When an unsupported 6-cation-layer slab model of the rutile (P42/mnm) TiO<sub>2</sub> (110) surface (p(2×1), clean surfaces, 1 Al on Ti sites plus 1 H interstitial per 38 Å², dopants in the top cation layer) is calculated with PBEsol on r2SCAN+rVV10 geometries (remark: not checked against measurements), the solution energy (taking up corundum and H2O and giving off rutile TiO2) is -0.058 eV per Al and the ΔE<sub>vac</sub>(doped) − ΔE<sub>vac</sub>(undoped) with ΔE<sub>vac</sub> taken as dopant-side face minus far face is -0.85 eV.
We ran LDA on r2SCAN+rVV10 geometries on a free-standing (001) film of 6 cation layers cut from monoclinic (P21/c) ZrO2 (2×1 cell, bare, doped with 1 Al for Zr and 1 interstitial H per 54 Å² cell, dopants in the middle layers) (remark: not checked against measurements) and found that its dissolution energy of aluminium from α-alumina and H<sub>2</sub>O, with monoclinic ZrO<sub>2</sub> as by-product is 0.705 eV per Al and its size of the change in the vacuum-level discontinuity caused by doping is 0.06 eV.
We ran LDA on r2SCAN+rVV10 geometries on a free-standing (111) slab of monoclinic (P21/c) HfO<sub>2</sub> with 6 cation layers (clean, 1 Al-for-Hf substitution and 1 H interstitial per surface cell of 49 Å², dopants in the second cation layer) (remark: not checked against measurements) and found that its dissolution energy of aluminium from α-alumina and H<sub>2</sub>O, with monoclinic HfO<sub>2</sub> as by-product is 0.727 eV per Al and its ΔE<sub>vac</sub>(doped) − ΔE<sub>vac</sub>(undoped) with ΔE<sub>vac</sub> taken as dopant-side face minus far face is 0.01 eV.